Calculated properties

Q: What does r²SCAN give for Ca4Bi6O13 (Amm2)?
A: The magnetic moment is 0.00 μB/atom.

Q: What does r2SCAN+rVV10 give for Ba3Zr2O7 (I4/mmm)?
A: The magnetic moment is 0.00 μB/atom.